Compound  Case  Method  Remark  Log10 of the reaction probability per collision from the gas (300 °C, if the layer doesn't block it)
the reaction Ru(EtCp)(dmpd)* → Ru(CH3C(CH)CHC(CH2)CH3)(EtCp)* + H* on Ru(0001) precovered with 10.1 H per nm²  1.59 nm² cell, dmpd: 2,4-dimethylpentadienyl  harmonic transition-state theory on r2SCAN+rVV10//rev-vdW-DF2  the same calculation in rev-vdW-DF2 missed its lab check on clean surfaces' barriers; the search may have missed a lower arrangement of the layer; any barrier to entering the layer is left out; may be too fast, as any rise to the separated fragments isn't counted  0.0
surface reaction HCOOH_ads → HCOO_ads + H_ads on Mo(110) with 6.2 × 10¹⁴ cm⁻² of preadsorbed O  1.12 nm² surface supercell  harmonic transition-state theory on r2SCAN+rVV10//rev-vdW-DF2  the same calculation in rev-vdW-DF2 missed its lab check on clean surfaces' barriers; the barrier may be too high, as the path starts above the reactants' lowest state; any barrier to entering the layer is left out  0.0